r²SCAN run on hexagonal La2Co2Cl (P-6m2, hexagonal) finished: site-resolved magnetic moment (La) = -0.11 Bohr magnetons